DFT results

Formula, Space group, Method, Cell parameter a [angstrom], Unit-cell edge length c [angstrom], Volumetric mass density [g/cm³], Average nearest-neighbor distance ⟨dNN⟩ [angstrom], observed
lutetium aluminum oxide LuAlO₃, No. 140, DFT (PBEsol), 5.136, 7.318, 8.601, 1.936, "LuAlO3 (perovskite, Pnma): density = 8.34 g/cm³ (single crystal)"